First-principles data

| Compound | Space group | Theory | Volume per atom [Å3/atom] |
|---|---|---|---|
| ordered In0.5Al0.5P | I-42d | r²SCAN | 22.9 |